Computed values

| crystal | symmetry | system | method | remark | result |
|---|---|---|---|---|---|
| ilmenite-type manganese metagermanate | #148 | temperature: 300, mass of: Ge, mass: 47.9 | Boltzmann equation in the hybrid HSE06, with Ge's mass set to 47.9 | - | phonon ⟨Γ/ω⟩ at 300 K (HSE06, BTE, modified mass for one element) 1.80 %; κC/(κP + κC) at T = 300 K (phonon BTE, HSE06, mass substitution on one element) 4.06 %; Γ_4ph/Γ_total of heat-carrying modes (300 K, BTE, HSE06, modified mass for one element) 7.9 %; Λ50% of κL accumulation (300 K, BTE, HSE06, one element's mass changed) 45.1 nm |
| LaHS | #194 | - | r²SCAN | - | highest principal lattice thermal conductivity (LTC) at 300 K from an r2SCAN phonon BTE calculation 13.04 W/(m·K) |
| TaTiCaNaO6 | #7 | - | r2SCANh | - | formation enthalpy -3.2 eV per atom |
| Ca2Au3Ga2 | Cmcm | - | r²SCAN | - | second-largest principal plasma energy ħω_p as a fraction of the largest 0.84; solar absorptance of a flat surface 36 %; daylight transmittance at a film thickness of 200 nm 0.00 %; localized surface plasmon resonance quality factor −ε1/ε2 at 555 nm 0.34; reflectance at 555 nm 54 %; polarization-dependent reflectance difference (555 nm) 31 points |
| InPdMg2 | #216 | - | r²SCAN | - | incompressibility 81 GPa |
| ZrSc2O5 | #62 | - | DD-r2SCANH with spin-orbit coupling | - | lowest direct band-to-band transition energy minus band gap in DD-r2SCANH 0.00 eV |
| SrGa2O4 | P21/m | - | r²SCAN | - | r2SCAN-BTE κl ∥ a at 300 K 10.86 W/(m·K); r2SCAN lattice thermal conductivity κL in the b direction at 300 K from the phonon Boltzmann equation 8.76 W/(m·K); c-axis phonon thermal conductivity κph at T = 300 K (Boltzmann transport equation, r²SCAN meta-GGA) 6.80 W/(m·K); Λ50 at 300 K (phonon BTE, r2SCAN) 49.8 nm; average lattice thermal conductivity κL at 300 K without isotope scattering (Boltzmann transport equation, r2SCAN) 8.81 W/(m·K); four-phonon contribution to the total scattering rate of heat-carrying phonons at 300 K (BTE, r2SCAN) 4.2 % |
| lead metastannate (PbSnO3) | #148 | - | Boltzmann equation in r2SCAN+rVV10 | - | relative coherence contribution to the lattice thermal conductivity at 300 K (BTE, r2SCAN) 2.10 %; mean ratio of phonon line width to phonon frequency at 300 K (DFT-BTE, r2SCAN) 1.43 %; r2SCAN BTE lattice thermal conductivity at 300 K, averaged over x, y and z 8.63 W/(m·K) |
| ScHgCsTe3 | #63 | - | r2SCAN+rVV10 | - | formation enthalpy -1.1 eV per atom |
| nickel niobate (NiNb2O6) | #136 | - | r²SCAN | - | magnetic moment 0.0 Bohr magnetons per atom |
| Ti2HfScSb2 | #107 | - | r²SCAN | - | density ρ 7.56 g/cm³; energy above the lowest-energy combination of other phases 7 meV/atom; E_coh 4.84 eV per atom; total density of states (TDOS) at EF 0.46 per eV per atom |
| CrLiBr4 | #13 | - | r2SCAN+rVV10 | - | formation enthalpy -1.3 eV per atom |
| barium orthogermanate (Ba2GeO4) | #62 | - | r2SCAN0 | - | formation enthalpy -2.7 eV per atom |
| ordered Na0.5Li0.5O | #194 | - | r2SCANh | - | computed Eg 3.4 eV |
| W2GeAs3 | P-4m2 | - | r²SCAN | - | formation enthalpy 0.3 eV per atom |
| In2TeS2 | I41md | - | r2SCAN+rVV10 | - | density ρ 4.52 g/cm³; energy above the lowest-energy combination of other phases 35 meV/atom; E_coh 3.41 eV per atom |
| ZrMnO3 | #161 | - | r2SCANh | - | magnetic moment 0.0 Bohr magnetons per atom |
| Rb2TiTeS2 | Cmcm | (001) surface | r2SCAN+rVV10 | may be polar | surface energy γ 0.8 J/m² |
| AuZr3S | #63 | (130) facet | r²SCAN | - | surface energy γ 1.2 J/m² |
| barium metavanadate (BaV2O6) | #21 | - | r2SCAN, harmonic | - | min ω_opt(Γ) (r2SCAN, < 0 if imaginary) 4 cm^-1; ω_max(Γ) (r2SCAN, no LO-TO splitting) 1001 cm^-1; DFT (r2SCAN) frequency of the lowest-lying period-doubling lattice mode (imaginary taken as negative) -26 cm^-1; r2SCAN imaginary soft-mode frequency (most negative value, 0 if none) -26 cm^-1; highest r2SCAN phonon frequency 1031 cm^-1 |
| Ru3Si7 | #229 | - | r²SCAN | - | second-largest principal plasma energy ħω_p as a fraction of the largest 1; solar absorptance of a flat surface 49 %; daylight transmittance at a film thickness of 200 nm 0.00 %; localized surface plasmon resonance quality factor −ε1/ε2 at 555 nm 0.00; reflectance at 555 nm 27 %; polarization-dependent reflectance difference (555 nm) 0 points |
| Bi3B5O12 | #62 | - | r²SCAN | - | smallest separation ΔE_min to the next band for near-edge hole states 0.00 eV; lowest hole effective mass in any crystal direction 2.25 m₀; mh* along the heaviest direction 5.14 m₀; energy separation between the VBM and the opposite-spin valence band edge 0.00 eV; energy separation between the highest and second-highest valence bands at the VBM k-point 0.12 eV |
| CuNi2Ba2 | #166 | - | Meep, on r2SCAN+rVV10 | - | wire-grid extinction ratio (ER) at λ = 248 nm 10.2 dB; optical transmission through the wire-grid polarizer (WGP) at 248 nm 34 % |
| Ta5Ge3 | I4/mcm | - | the Boltzmann equation for a metal (r2SCAN, scaled by Ziman's formula, with PBEsol's spin-orbit correction) | - | phonon-limited resistivity at 77 K from the Ziman formula (r2SCAN, including any spin-orbit correction) 7.15 μΩ-cm |
| Mo2ScZn3O8 | #2 | - | r2SCAN+U | - | modulus of elasticity in shear 57 GPa; Young's modulus 154 GPa |
| Pt4Mo | #71 | spin-orbit: if heavy | derived from Eliashberg theory (on r2SCAN's linear response, with PBEsol's spin-orbit correction) | - | pair-breaking current density in the absence of defects 11.11 MA/cm² |
| FeCaOSe | #62 | - | r2SCAN, with HSE06's ε∞ | - | highest zone-centre phonon wavenumber with the longitudinal-optical (LO) correction 627 cm^-1 |
| Cd17Rb2 | #166 | - | r²SCAN | - | density ρ 7.40 g/cm³; energy above the lowest-energy combination of other phases 43 meV/atom; E_coh 1.08 eV per atom; total density of states (TDOS) at EF 0.35 per eV per atom |
| magnesium selenite (MgSeO3) | #148 | - | r²SCAN | - | density ρ 3.90 g/cm³; energy above the lowest-energy combination of other phases 18 meV/atom; E_coh 4.32 eV per atom |
| InRhCa4 | #2 | (1-20) facet | r²SCAN | - | surface energy γ 0.7 J/m² |
| ZnYSi | #194 | - | r²SCAN | - | formation enthalpy -0.7 eV per atom |
| Ga2Ag2TeSe3 | #5 | - | r2SCAN+rVV10 | - | r2SCAN-BTE κl ∥ a at 300 K 0.62 W/(m·K); r2SCAN lattice thermal conductivity κL in the b direction at 300 K from the phonon Boltzmann equation 0.61 W/(m·K); c-axis phonon thermal conductivity κph at T = 300 K (Boltzmann transport equation, r²SCAN meta-GGA) 0.71 W/(m·K); Λ50 at 300 K (phonon BTE, r2SCAN) 4.4 nm; average lattice thermal conductivity κL at 300 K without isotope scattering (Boltzmann transport equation, r2SCAN) 0.65 W/(m·K); four-phonon contribution to the total scattering rate of heat-carrying phonons at 300 K (BTE, r2SCAN) 28.0 % |